## P41212 SiO2(101) on P63/mmc MoS2(0001)
r²SCAN+rVV10 with HSE06 band edges results
valence offset (film less substrate): -3.77 eV
conduction offset (film less substrate): 2.34 eV

## trigonal MgCl2(0001)/tetragonal GeO2(110)
r²SCAN+rVV10 with HSE06 band edges results
valence offset (film less substrate): 0.436 eV
conduction offset (film less substrate): 3.69 eV

## tetragonal Hf6O16ThZr (#111)
r²SCAN results
formation energy: -3.75 eV per atom

## trigonal Nd2O2Se(0001)/trigonal HfS2(0001) junction
r²SCAN+rVV10 results
work of separation: 0.372 J/m²
shortest distance across: 2.90 Å
interface dipole: -0.359 eV